Task: estimate the r2SCAN result for an O vacancy with added H near the interface of amorphous HfO2 on amorphous In2O3 (1.3 Å into the amorphous In2O3 from interface 1) (remark: one site in one model; one charge is only metastable; the glass itself may hold the carrier; the passivant doesn't stay bonded at the defect; its depth differs with its charge; the same calculation in HSE06 missed its lab check).
Answer: (+3/+1) charge transition level above the a-In2O3 VBM 2.03 eV